Simulation summary

1. CaB₂GeO₆ [R-3]: r2SCAN heat of formation -2.63 eV per atom
2. CSi₃ [Pmmn]: r2SCAN lowest optical phonon frequency at Γ (imaginary shown as negative) 153.4 cm^-1
3. SrTiSi2O7 [Cmcm], +1.5% uniaxial strain along [001]: PBEsol (remark: without LO-TO splitting) highest-frequency Γ mode without LO–TO splitting 1224 cm^-1
4. MnRe3Ga4Si4 [I4mm]: PET-MAD-S 1.6 (machine-learned potential) average volume per atom 13.3 Å³/atom